Computed values

trigonal CsKZn2As2 (11-20) (space group #164) (4.2 Å thick) was studied in GGA-PBEsol, where its IP equals 3.15 eV.

rhombohedral CdInSbS (11-20) (space group #160) (4.4 Å thick) was studied in PBEsol+D3(BJ), where its IP equals 5.29 eV.

monoclinic Sr5CaO6 (010) (space group #12) (10.8 Å thick) was studied in GGA-PBEsol, where its IP equals 3.11 eV.

Within N12, the (311) surface of diamond cubic Si (space group Fd-3m) (13.1 Å film, hydrogen-capped) is found to have an IP of 4.63 eV.

Within DFT-LDA, a sheet of HfS2 is found to have an IP of 6.55 eV.

Within r²SCAN, Mo(S)^{0} (next to 1 Re and 2 Ta) in a sheet of TaMoReS6 (supercell size: 27 atoms) (remark: doubtful) is found to have an IP of 5.43 eV.

Within HSE, the (010) surface of CaCuBi (space group Pnma) (6.9 Å film) is found to have an IP of 3.97 eV.

orthorhombic magnesium orthogermanate (001) (space group #70) (13.5 Å thick) was studied in r²SCAN+D3(BJ)-ATM, where its IP equals 7.05 eV.

rhombohedral CuBiS2 (11-20) (space group #166) (8.3 Å thick) was studied in rVV10, where its IP equals 5.17 eV.

Within GGA-PBEsol, rhombohedral CdZn4S2Te3 (11-20) (space group #160) (8.3 Å thick) is found to have an IP of 5.46 eV.

Within SCAN, orthorhombic Ba2CdAsBi (100) (space group #36) (9.4 Å thick) is found to have an IP of 3.37 eV.

trigonal Li2TiN2 (11-20) (space group #164) (4.6 Å thick) was studied in HSE, where its IP equals 4.30 eV.

Within mBEEF, a 2D form of InSbSe3 is found to have an IP of 5.50 eV.

monoclinic InGa2P3 (100) (space group #5) (5.9 Å thick) was studied in r²SCAN, where its IP equals 5.43 eV.

The (010) surface of Y2Cu2O5 (space group C2/m) (3.9 Å film) was studied in HISS (remark: doubtful: this k-mesh is coarse for a metal), where its IP equals 5.21 eV.

Within rev-vdW-DF2, monoclinic SnZnGe2O6 (010) (space group #15) (10.2 Å thick) is found to have an IP of 6.38 eV.

hexagonal CaAlAsO (11-20) (space group #186) (5.8 Å thick) was studied in r²SCAN+D3(BJ), where its IP equals 4.76 eV.

The (11-20) surface of MgCuP (space group P63mc) (5.9 Å film) was studied in DFT-LDA (remark: doubtful: the cells may differ in a second way, such as a distortion that only some of them made, so their differences needn't come from the stated change), where its IP equals 5.08 eV.

Within HSE, the (001) surface of Cd2SiO4 (space group Fddd) (11.8 Å film) is found to have an IP of 7.68 eV.

A 2D form of orthorhombic Hf2SSe3 (space group #31) (1 layer thick) was studied in rVV10, where its IP equals 5.78 eV.

Within r²SCAN, a 2D form of InSbSeTe2 (remark: doubtful) is found to have an IP of 5.63 eV.

The (001) surface of PbPo (space group Fm-3m) (6.6 Å film) was studied in GGA-PBEsol, where its IP equals 4.36 eV.

Within HSE, ilmenite nickel titanium trioxide (11-20) (5.0 Å thick) (remark: not the ground state) is found to have an IP of 7.46 eV.

Within GGA-PBEsol, a film with its surfaces parallel to the (010) planes of thallium monofluoride (thickness of about 9 Å, with substitution of the outermost Tl by In) is found to have an IP of 5.54 eV.

beta-TaNO (110) (space group #14) (10.5 Å thick) was studied in HSE12, where its IP equals 6.21 eV.

Within GGA-PBEsol, orthorhombic perovskite sodium iron trifluoride (100) (8.5 Å thick) is found to have an IP of 3.78 eV.

Within GGA-PBEsol, hexagonal RbZnP (11-20) (space group #194) (10.1 Å thick) is found to have an IP of 3.62 eV.

Within r²SCAN, hexagonal ScSH (11-20) (space group #187) (5.2 Å thick) is found to have an IP of 4.95 eV.

Within r²SCAN+rVV10, a 2D form of monoclinic Mn2GeBr6 (space group #12) (2 ML) is found to have an IP of 6.43 eV.

Within EV93, a film with its surfaces parallel to the (100) planes of Ba2CdB2O6 (thickness of about 8 Å, with substitution of the outermost Ba by Pb) is found to have an IP of 4.87 eV.

A 2D form of In2Ga4Te3S3 was studied in r²SCAN+D3(BJ) (remark: doubtful), where its IP equals 5.75 eV.

trigonal RaAs2O6 (10-11) (space group #162) (3.5 Å thick) was studied in HISS, where its IP equals 8.56 eV.